Simulation summary

Sb2O3 (space group Fd-3m) / diffusion Monte Carlo on cohesion (with LDA's fixed nodes) / cohesive energy by diffusion Monte Carlo: 4.14 eV per atom; vs experiment: Sb2O3 (phase not stated): cohesive energy = 4.14 eV per atom (heats of formation)
Re3Se4F (space group C2/m) / r2SCAN+rVV10 / magnetic moment: 0.00 μB per atom
BaMgS2 (space group Pnma) / r²SCAN / volume: 25.1 Å³ per atom
K2Sn2Se3 (space group Pmmn), (110)-oriented surface / r2SCAN+rVV10 (remark: perhaps lowered by a distortion) / surface energy: 0.16 J/m²
Cu8Si25 (space group P-3m1), no spin / r²SCAN / density: 3.41 g/cm³ / cohesive energy: 4.45 eV/atom / states at Fermi level: 0.132 per eV per atom
Y2ZnGeO6 (space group I-42m) / r²SCAN / volume: 13.2 Å³ per atom
CaCuZnMnSe4 (space group Cm) / r²SCAN / formation energy: -1.05 eV per atom
PtS (space group P42/mmc) / HSE / theoretical band gap: 1.71 eV; vs experiment: band gap = 0.64 eV (thermal gap)
MgTiO2 (space group P63/mmc) / r2SCAN+U / formation energy: -2.78 eV per atom
Rb3PbO (space group R-3m) / r2SCAN+rVV10 / density: 5.05 g/cm³ / energy above competing phases: 96 meV/atom / cohesive energy: 2.40 eV/atom / states at Fermi level: 0.05 per eV per atom
LaYO3 (space group Cm) / HSE / theoretical band gap: 5.09 eV
YRhOsS5 (space group C2/m) / r2SCAN+rVV10 / volume: 17.4 Å³ per atom
Sn2OBr2·H2O (space group P42) / r2SCAN+rVV10 / formation energy: -1.01 eV per atom
VGe2 (space group P6222) / r²SCAN / density: 7.52 g/cm³ / energy above competing phases: 95 meV/atom / cohesive energy: 4.27 eV/atom / states at Fermi level: 0.38 per eV per atom
Au3IrOF4 (space group Cmme) / r2SCAN+rVV10 / density: 10.24 g/cm³ / energy above competing phases: 86 meV/atom / cohesive energy: 3.72 eV/atom / states at Fermi level: 0.32 per eV per atom
MnFe2IrO6 (space group Ibca) / r2SCAN+U / largest atomic moment: 3.94 μB / magnetisation: 0.44 T / lead of parallel spins over the best other order: -79 meV per magnetic atom
MnRh3Sb4 (space group Pm) / r2SCAN+rVV10 / theoretical band gap: 0.00 eV
SrBeO2 (space group I-42d) / r²SCAN / magnetic moment: 0.00 μB per atom
NpBN (space group Cmcm), no spin / r²SCAN / volume: 11.1 Å³ per atom
Sb2B4O8(C2O4) (space group P21/c) / r2SCAN+rVV10 / volume: 11.9 Å³ per atom
MnCoB (space group Ima2) / r²SCAN / volume: 9.2 Å³ per atom
Cu2SnO5 (space group C2/c) / r2SCAN+rVV10 / formation energy: -1.10 eV per atom
MgTi5O10 (space group P21) / PBEsol+DMFT at 600 K / share of one kind of magnetic ion in the states at the poorer edge of the gap by DMFT: 52 %
SiAs2Se7 (space group P1) / r2SCAN+rVV10 / density: 4.25 g/cm³ / energy above competing phases: 24 meV/atom / cohesive energy: 3.18 eV/atom